{"formula": "IrCoCu₂Al₆", "sg": "P-3m1", "case": "P-3m1 ordering, 33% unlike pairs", "xc": "optB88-vdW", "DOS near EF (about ±0.4 eV) [states/eV per atom]": 0.277}
{"formula": "PbSi₅", "sg": "Fmm2", "xc": "OFR2", "DOS near EF (about ±0.4 eV) [states/eV per atom]": 0.109}
{"formula": "CuNiO₂", "sg": "C2/m", "case": "↑↑↓ spin order", "xc": "SOGGA", "DOS near EF (about ±0.4 eV) [states/eV per atom]": 0.536, "spin polarization near EF [%]": 11.15, "maximum atom-resolved spin moment [μB]": 0.998, "total energy relative to the ferromagnetically initialised calculation [meV per Ni atom]": 42.76}
{"formula": "TaCu₆Al₅", "sg": "Cmmm", "xc": "vdW-DF-cx", "DOS near EF (about ±0.4 eV) [states/eV per atom]": 0.387}